Calculated properties

Formula  Space group  System  Theory  Work function [eV]
Al₂Pt  I4/mcm  (100) surface, film thickness 6.1 Å  r2SCAN meta-GGA  3.8
NiTe₂  -  (101̄0) thin film, ≈10 Å thick, Te → I substitution at the outermost Te sites  GGA-PBE  4.8